First-principles data

r2SCAN molecular dynamics run on Cl-covered Cu(111) (9.1 Cl nm⁻², added to the bare surface), one impact of a neutral 15 eV Ar atom, incident along the normal, aimed at a point 0.1 Å from the highest Cu atom, on a line that passes 1.83 Å from Cl 1.6 Å above the top and 1.97 Å from Cl 1.6 Å above the top, slab at 0 K (remark: not checked against measurements; one trajectory, not a mean) finished: kinetic energy of the reflected Ar = 0.53 eV, share of its energy that the reflected Ar keeps = 3.6 %, exit angle of the reflected Ar (from the normal) = 2 degrees, scattering angle of the reflected Ar (from its incident direction) = 178 degrees
r2SCAN molecular dynamics run on adsorbate-free W(110), one impact of a neutral 35 eV Ar atom, incident along the normal, aimed at a point 0.1 Å from the middle of the widest gap between the top atoms, on a line that passes 1.57 Å from W at the top and 1.73 Å from W at the top, slab at 0 K (remark: one trajectory, not a mean) finished: kinetic energy of the reflected Ar = 6.35 eV, share of its energy that the reflected Ar keeps = 18.1 %, exit angle of the reflected Ar (from the normal) = 4 degrees, scattering angle of the reflected Ar (from its incident direction) = 176 degrees
r2SCAN molecular dynamics run on rearranged form of bare β-Si3N4(0001), one impact of a neutral 25 eV Ar atom, incident along the normal, aimed at a point 0.1 Å from the middle of the widest gap between the top atoms, on a line that passes 0.24 Å from N 1.7 Å below the top and 1.54 Å from Si 1.9 Å below the top, slab at 0 K (remark: not checked against measurements; one trajectory, not a mean) finished: kinetic energy of the reflected Ar = 3.67 eV, share of its energy that the reflected Ar keeps = 14.7 %, exit angle of the reflected Ar (from the normal) = 25 degrees, scattering angle of the reflected Ar (from its incident direction) = 155 degrees
r2SCAN molecular dynamics run on hydroxylated monoclinic HfO2(-111), with 2.3 terminal OH and 2.3 bridging OH per nm², after 4.6 exchanges per nm² of OH for F, one impact of a neutral 25 eV Ar atom, incident along the normal, on a line that passes 1.81 Å from O 0.2 Å below the top and 0.91 Å from O 1.0 Å below the top, slab at 0 K (remark: not checked against measurements; one trajectory, not a mean) finished: kinetic energy of the reflected Ar = 3.59 eV, share of its energy that the reflected Ar keeps = 14.4 %, exit angle of the reflected Ar (from the normal) = 9 degrees, scattering angle of the reflected Ar (from its incident direction) = 171 degrees